Simulation summary

GGA-PBEsol run on vacancy-ordered double perovskite Br₆Cs₂Sn, neutral Br monovacancy, 36 atoms per supercell (remark: doubtful: the moment doesn't fit the electron count, so bands are partly filled on this k-mesh) finished: calculated widest DOS gap near the Fermi level EF = 1.567 eV, calculated electronic gap between occupied and empty levels = 0.000 eV